First-principles data

Fe₆SiB₂ (Immm, #71), (111) face | RPBE | RPBE ΔE_ads(*O) -0.337 eV